Calculated properties

- GeSSeSn (Pc, no. 7): optB88-vdW (remark: doubtful: it includes the strain energy of another functional's geometry) enthalpy of mixing ΔH_mix from the P21/c end members SnGeS2 and SnGeSe2 7.987 meV per atom